DFT results

## reaction TiCpCl2* → TiCl2* + (Cp)* on Si-terminated C49-TiSi2(021) (axes a < c < b)
harmonic transition-state theory on optB88-vdW//rev-vdW-DF2 results
remark: the same calculation in rev-vdW-DF2 missed its lab check on barriers; a much lower path may exist; DFT didn't follow the whole path
300 °C reverse rate constant per site at unit coverages, log10(k/s⁻¹): 8.0